First-principles data

We ran MACE-MPA-0+D3(BJ) (machine-learned potential) on Hf₃Zr₃N₆SO₂ in Cm and found that its bulk modulus K is 189 GPa.

When NaLiTaNbO₆ in R3 is calculated with MACE-MPA-0 (machine-learned potential), the bulk modulus K is 98 GPa.

We ran WC on Ca3NSb in Pm-3m and found that its bulk modulus K is 64 GPa.

We ran EAM (force field) on Fe₃PtPdNi in Amm2 and found that its bulk modulus K is 158 GPa.

We ran PBEsol on Ga₄SbAs₃ in P4̄3m and found that its bulk modulus K is 63 GPa.

When TiNbSi₄ in Amm2 is calculated with PET-MAD-S 1.6 (machine-learned potential), the bulk modulus K is 140 GPa.

We ran PBEsol on NiPtAs₄ in P2₁/c and found that its bulk modulus K is 142 GPa.

When Sb₄Se₃Te₃ in C2/m is calculated with PET-OMAD-S+D3(BJ) (machine-learned potential), the bulk modulus K is 48 GPa.

When AlIn₂GaAs₂Sb₂ in Pmm2 is calculated with PET-MAD-S 1.6 (machine-learned potential), the bulk modulus K is 52 GPa.

When Ga₂AlAs₂Sb in Imm2 is calculated with PET-OMAD-S (machine-learned potential), the bulk modulus K is 58 GPa.

We ran PET-OMat-S (machine-learned potential) on CsRbPt3S4 in Fmm2 and found that its bulk modulus K is 20 GPa.

We ran MACE-MPA-0 (machine-learned potential) on CoPd₂Ni₃ in Amm2 and found that its bulk modulus K is 189 GPa.